Q: What does r²SCAN give for Si3P4 [P-43m] (with the lattice vectors of Si3As4)?
A: The Voigt–Reuss–Hill shear modulus is 46.58 GPa, the VRH Young's modulus is 103.5 GPa, the C11 is 92.53 GPa, the C12 is 20.11 GPa and the C44 is 55.14 GPa.

Q: What does r²SCAN give for B8 BeTe (at a pressure of 20 GPa)?
A: The relative volume change is -17.73 %.

Task: estimate the GGA-PBEsol result for PdCuSn4 [P4/mmm] (ε_[001] = +0.75%, uniaxial).
Answer: density of electronic states g(E) within roughly 0.2 eV on either side of the Fermi level 0.349 states/eV per atom, strain energy per atom 0.277 meV per atom and σ (uniaxial, tension positive) 0.565 GPa

Task: estimate the mBJ result for ScHI2 [R3m] (+3% shear deformation between [1-100] and [0001]).
Answer: harmonic average of the effective mass of holes over crystal directions 0.911 m0

Task: estimate the GGA-PBEsol result for ScIrNiGa [P6_3mc].
Answer: ΔE_f -0.63 eV atom⁻¹

Task: estimate the LDA result for Ti2Ag [I4/mmm].
Answer: density of electronic states g(E) within roughly 0.2 eV on either side of the Fermi level 0.751 states/eV per atom and average Fermi velocity 3.118 10⁵ m/s

Task: estimate the r²SCAN result for Y3O [P6322].
Answer: calculated band gap 0.00 eV

Task: estimate the TASK result for Ir3CuN [Pm-3m].
Answer: calculated band gap 0.00 eV

Q: What does LDA give for MgHgZnS3 [P3m1]?
A: The calculated band gap is 0.84 eV.

Q: What does TM give for tetragonal YC2 [I4/mmm] (+2% uniaxial strain along [110])?
A: The calculated band gap is 0.00 eV.
In experiments on unstrained YC2 (CaC2 type (C11a), body-centred tetragonal, I4/mmm), the band gap is 0 eV (a metal, no gap).

Q: What does PET-OMat-S (machine-learned potential) give for U2Rh2Sn [P4/mbm] (+4.5% biaxial strain in the (001) plane, other dimensions held)?
A: The strain energy per atom is 63.24 meV per atom and the average in-plane stress (σ_xx + σ_yy)/2 (tensile > 0) is 9.772 GPa.

Task: estimate the vdW-DF3-opt2 result for GaBP2 [R3m].
Answer: ΔE_f -0.17 eV atom⁻¹

Q: What does PET-OMat-S (machine-learned potential) give for PbSn4Te5 [I4/m]?
A: The ΔE_f is -0.32 eV atom⁻¹.

Q: What does MACE-MPA-0 (machine-learned potential) give for In5PBi2Sb2 [I-4m2]?
A: The bulk modulus B is 41 GPa.

Task: estimate the GGA-PBEsol result for MnB4 [Pnnm] (+1.5% axial strain along [001] at fixed cross-section).
Answer: density of electronic states g(E) within roughly 0.2 eV on either side of the Fermi level 0.174 states/eV per atom, spin polarisation near the Fermi level -25.12 %, maximum site-projected spin moment 0.571 μ_B, strain energy per atom 2.378 meV per atom and σ (uniaxial, tension positive) 7.406 GPa

Task: estimate the HSE12s result for Pt8Ag [I4/mmm].
Answer: density of electronic states g(E) within roughly 0.2 eV on either side of the Fermi level 0.887 states/eV per atom